DFT results

When Y5Pd4In(110) surface (P4/mmm, No. 123) (7.4 Å film) is calculated with r2SCAN+SOC, the vacuum work function is 3.38 eV.
When a neutral Si vacancy (site 12 of 13) in Sn3Si13 (Cm) (48-atom cell, Si-rich) is calculated with DFT-r2SCAN (remark: doubtful: a label or description may not fit the structure that was computed), the defect formation energy is 1.37 eV.